At the r²SCAN+rVV10 level, La₈As₃Se₄ in C2/m shows a number of interstitial electrons per formula unit of 0.21.
At the DFT (r2SCAN) level, Sc₄La₅Ge₄ in I4/m shows a number of interstitial electrons per formula unit of 0.50.
At the DFT (r2SCAN) level, Pt₂Ti₂Mg in P4/mbm shows a number of interstitial electrons per formula unit of 0.03.
At the DFT (r2SCAN) level, MgY₃ in P4/mmm shows a number of interstitial electrons per formula unit of 0.07.